Calculated properties

Crystal	Symmetry	Case	Method	Remark	Result
α-quartz SiO2	P3221	S on O's site, charge +1, spin 1/2, about C1 symmetry, nucleus: Si with 3 O at 1.58 to 1.59 Å and 1 S at 2.17 Å, 2.17 Å from the atom with the most spin, mean of 2 alike	hybrid DFT (HSE06)	-	net unpaired spin inside the atomic Voronoi polyhedron -0.003 electrons; local s-channel spin population (PAW-sphere projection) -0.002 electrons; atomic p spin population ρ_p (PAW sphere) -0.006 electrons; atomic d spin population ρ_d (PAW sphere) -0.002 electrons
Si	-	manganese at an interstitial site, charge +2, spin 5/2, about Td symmetry, nucleus: Si with 4 Si at 2.35 to 2.36 Å, 5.96 Å from the atom with the most spin, mean of 12 alike	DD-PBE0 on HSE06 geometries	-	net unpaired spin inside the atomic Voronoi polyhedron 0.007 electrons
monoclinic HfO2	P21/c	interstitial Co, charge 0, spin 1/2, about C1 symmetry, nucleus: Hf with 7 O at 2.04 to 2.25 Å, 4.88 Å from the atom with the most spin	PBEsol on HSE06 geometries	-	net unpaired spin inside the atomic Voronoi polyhedron -0.003 electrons
beta-Si3N4	P63/m	interstitial H next to interstitial H, charge -1, spin 1/2, about Cs symmetry, nucleus: Si with 4 N at 1.70 to 1.74 Å, 3.13 Å from the atom with the most spin	hybrid DFT (HSE06)	this charge is never the stable one	net unpaired spin inside the atomic Voronoi polyhedron 0.032 electrons; local s-channel spin population (PAW-sphere projection) 0.012 electrons; atomic p spin population ρ_p (PAW sphere) 0.017 electrons; atomic d spin population ρ_d (PAW sphere) 0.002 electrons